We ran HSE06 on r²SCAN geometries on a Zn atom (bonded to 4 O at 1.93 to 2.10 Å) in amorphous In-Ga-Zn oxide (In:Ga:Zn = 2:1:3) (defect-free, quenched sample 2) (remark: such values missed their lab check; a learned potential made the glass; the sign means little, as η is near 1) and found that its ⁶⁷Zn quadrupolar coupling constant C_Q is -19.4 MHz.
When a Zn atom (with a share of the trapped electrons; neighbours O at 1.96, 2.10 and 2.49 Å; nearest metal Ga at 2.60 Å; 2.11 Å from the defect) at an O vacancy holding one H (charge -1; as H on metal; the missing O was bonded to 2 In and 2 Zn; nearest metals Zn at 1.8 Å, In at 2.1 Å, Zn at 2.1 Å, In at 2.4 Å and Ga at 3.3 Å) in a-InGaZnO4 cooled at a rate of 270 × 10¹² K/s is calculated with HSE06 on r²SCAN geometries (remark: such values missed their lab check; a learned potential made the glass; it may ionize in a larger cell; metals trap two of the electrons, and in HSE06 such forms are almost never as stable as charge +1), the ⁶⁷Zn quadrupolar coupling constant C_Q is 29.3 MHz and the electric-field-gradient (EFG) asymmetry η is 0.82.
We ran r2SCAN on a Zn atom (bonded to 5 O; to 4 O without the defect; 2.29 Å from the defect) at interstitial H (charge -1; as a hydroxyl; nearest metals Zn at 2.1 Å, Zn at 2.3 Å, Ga at 2.3 Å, In at 2.7 Å and In at 3.0 Å) in amorphous 2:1:1 indium-gallium-zinc oxide (remark: such values missed their lab check; a learned potential made the glass; it may ionize in a larger cell; metals trap two of the electrons, and in HSE06 such forms are almost never as stable as charge +1) and found that its ⁶⁷Zn quadrupolar coupling constant C_Q is 17.6 MHz and its electric-field-gradient (EFG) asymmetry η is 0.71.
We ran LAK on r²SCAN geometries on a Zn atom (bonded to 4 O; 2.82 Å from the defect) at interstitial H (charge -1; as a hydroxyl; nearest metals Zn at 2.4 Å, Zn at 2.4 Å, Zn at 2.6 Å, Zn at 2.8 Å and Zn at 2.9 Å) in amorphous ternary oxide containing indium and zinc in a mole ratio of 1 to 5 (remark: such values missed their lab check; a learned potential made the glass; it may ionize in a larger cell; metals trap two of the electrons, and in HSE06 such forms are almost never as stable as charge +1; includes a lasting rearrangement of the glass) and found that its ⁶⁷Zn quadrupolar coupling constant C_Q is 10.6 MHz.
When a Zn atom (bonded to 5 O at 1.92 to 2.17 Å) in amorphous In-Ga-Zn oxide (In:Ga:Zn = 1:4:1) (defect-free, quenched sample 2) is calculated with r²SCAN with semicore states (remark: such values missed their lab check; a learned potential made the glass), the ⁶⁷Zn quadrupolar coupling constant C_Q is 19.9 MHz.
We ran LAK on r²SCAN geometries on a Zn atom (bonded to 3 O; to 4 O without the defect; 1.92 Å from the defect) at an O vacancy (charge 0; the missing O was bonded to 1 In, 1 Ga and 2 Zn; nearest metals Ga at 1.7 Å, Zn at 1.9 Å, Zn at 2.0 Å, In at 2.9 Å and Ga at 3.2 Å) in amorphous 4:2:3 indium-gallium-zinc oxide (remark: such values missed their lab check; a learned potential made the glass) and found that its ⁶⁷Zn quadrupolar coupling constant C_Q is 27.7 MHz.
When a Zn atom (bonded to 4 O; to 5 O without the defect; 3.17 Å from the defect) at interstitial H (charge -1; as a hydroxyl; nearest metals Ga at 2.4 Å, Zn at 2.5 Å, Zn at 2.6 Å, Zn at 2.7 Å and Ga at 2.9 Å) in amorphous In-Ga-Zn oxide (In:Ga:Zn = 1:3:6) is calculated with LAK on r²SCAN geometries (remark: such values missed their lab check; a learned potential made the glass; metals trap two of the electrons, and in HSE06 such forms are almost never as stable as charge +1; includes a lasting rearrangement of the glass; the sign means little, as η is near 1), the ⁶⁷Zn quadrupolar coupling constant C_Q is -10.8 MHz.
We ran LAK on r²SCAN geometries on a Zn atom (bonded to 5 O; 2.83 Å from the defect) at interstitial H (charge +1; as a hydroxyl; nearest metals In at 2.5 Å, In at 2.6 Å, Zn at 2.7 Å, In at 2.8 Å and Zn at 2.8 Å) in amorphous 1:1:2 indium-gallium-zinc oxide (remark: such values missed their lab check; a learned potential made the glass) and found that its ⁶⁷Zn quadrupolar coupling constant C_Q is 32.1 MHz.
We ran HSE06 on r²SCAN geometries on a Zn atom (bonded to 4 O at 1.92 to 2.29 Å) in amorphous 3:1:2 indium-gallium-zinc oxide (defect-free quenched configuration #4) (remark: such values missed their lab check; a learned potential made the glass) and found that its ⁶⁷Zn quadrupolar coupling constant C_Q is 35.3 MHz.
When a Zn atom (bonded to 4 O; 2.47 Å from the defect) at interstitial H (charge +1; as a hydroxyl; nearest metals Zn at 2.5 Å, Zn at 2.6 Å, In at 2.7 Å, In at 3.0 Å and Zn at 3.3 Å) in amorphous 5:1:6 indium-gallium-zinc oxide is calculated with LAK on r²SCAN geometries (remark: such values missed their lab check; a learned potential made the glass), the ⁶⁷Zn quadrupolar coupling constant C_Q is -30.9 MHz.
When a Zn atom (bonded to 4 O at 1.91 to 2.06 Å) in amorphous ternary oxide containing indium and zinc in a mole ratio of 1 to 3 (defect-free quenched configuration #3) is calculated with r2SCAN (remark: such values missed their lab check; a learned potential made the glass), the ⁶⁷Zn quadrupolar coupling constant C_Q is 18.7 MHz and the electric-field-gradient (EFG) asymmetry η is 0.21.
When a Zn atom (bonded to 4 O at 1.83 to 2.03 Å) in amorphous Ga-Zn oxide (Ga:Zn = 1:5) (defect-free, quenched sample 2) is calculated with HSE06 on r²SCAN geometries (remark: such values missed their lab check; a learned potential made the glass; the sign means little, as η is near 1), the ⁶⁷Zn quadrupolar coupling constant C_Q is -27.0 MHz.